tetragonal WPt2 [I4/mmm, tetragonal]; r2SCAN-L; calculated E_gap: 0.0 eV
CdZnSn2As4 [I-4], at 6 GPa; HSE06 hybrid DFT; calculated E_gap: 0.9 eV
trigonal CPb3 [P3m1, trigonal]; HSE06 hybrid DFT; calculated E_gap: 0.0 eV
chalcopyrite-type zinc tin phosphide; B3LYP; calculated E_gap: 1.6 eV; vs measured: band gap = 1.45 eV (chalcopyrite, 300 K, direct, undoped)